We ran r2SCAN on Ba3Pd2Au4 (C2/m) and found that its average partial charge on barium by Bader partitioning is 1.36 e, its average partial charge on palladium by Bader partitioning is -0.60 e and its average partial charge on gold by Bader partitioning is -0.72 e.
When C11H18Cl2N4OPdS (P-1) is calculated with r2SCAN+rVV10, the average partial charge on nitrogen by Bader partitioning is -1.33 e, the average partial charge on hydrogen by Bader partitioning is 0.10 e, the average partial charge on palladium by Bader partitioning is 0.56 e, the average partial charge on carbon by Bader partitioning is 0.39 e, the average partial charge on oxygen by Bader partitioning is -1.35 e and the average partial charge on sulfur by Bader partitioning is 1.29 e.